Simulation summary

Compound & Space group & System & Method & Remark & Result \\
\hline
Sb2S2Te & - & two-dimensional structure, bilayer, parallel stacking, S over Te & TASK & - & electron affinity 4.4 eV \\
Hg2ZnCdS4 & Pm & (2,2) superlattice & HSE06 & - & mean distance from Zn to its 4 nearest neighbours 2.389 Å; mean distance from Cd to its 4 nearest neighbours 2.531 Å \\
TiMnV4Mo2 & Pmmn & 2 + 2 superlattice & r²SCAN & - & density 7.459 g/cm³; mean distance to the nearest neighbour 2.523 Å; lattice constant a 3.017 Å; lattice constant b 4.382 Å; lattice constant c 16.79 Å; mean distance from Ti to its 14 nearest neighbours 2.840 Å \\
LiNaTaNbSe6 & Cm & 1 + 1 superlattice & r²SCAN & - & volume 34 Å³/atom \\
HfZrZnN & C2/m & (2,2) superlattice & r²SCAN & - & volume 15 Å³/atom \\
Sr2MgZnN & P4/mmm & - & r²SCAN & - & volume 24 Å³/atom \\
SnAt2 & - & two-dimensional structure, bilayer, parallel stacking, At over Sn & LDA+SOC & - & ionization energy 5.1 eV \\
BaLaLuO2 & P4/mmm & (1,1) superlattice & BLYP & doubtful: it includes the strain energy of another functional's geometry & formation energy -2.3 eV/atom \\